Calculated properties

Compound  Symmetry  Theory  Result  lab value
platinum telluride PtTe  R-3m  r²SCAN+rVV10  ρ_calc 11.04 g/cm^3; formation energy ΔEcp relative to the most competing phases 41 meV/atom; atomisation energy per atom 4.64 eV/atom; total density of states (TDOS) at EF 0.48 per eV per atom  -
AlPS4  P222  r²SCAN+rVV10  ρ_calc 2.04 g/cm^3; formation energy ΔEcp relative to the most competing phases 23 meV/atom; atomisation energy per atom 3.93 eV/atom  -
NdSbTe  P4/nmm  r²SCAN+rVV10  ρ_calc 7.31 g/cm^3; formation energy ΔEcp relative to the most competing phases -95 meV/atom; total density of states (TDOS) at EF 0.22 per eV per atom  -
BN  P-6m2  optB86b-vdW  ρ_calc 2.14 g/cm^3  BN (phase not stated): density = 2.27 g/cm³ (ceramic)
BiSbCl6  Fddd  r²SCAN+rVV10  ρ_calc 3.91 g/cm^3; formation energy ΔEcp relative to the most competing phases 70 meV/atom; atomisation energy per atom 2.74 eV/atom  -
lithium cadmium bromide Li2CdBr4  I-42m  r²SCAN+rVV10  ρ_calc 3.78 g/cm^3; formation energy ΔEcp relative to the most competing phases 50 meV/atom; atomisation energy per atom 2.89 eV/atom  -
RaBaZnN2  C2/m  r²SCAN+rVV10  ρ_calc 7.73 g/cm^3; formation energy ΔEcp relative to the most competing phases 216 meV/atom; atomisation energy per atom 3.40 eV/atom  -
Ti3SnC  Pm-3m  DFT-r2SCAN  ρ_calc 6.02 g/cm^3; atomisation energy per atom 5.63 eV/atom; total density of states (TDOS) at EF 0.88 per eV per atom  -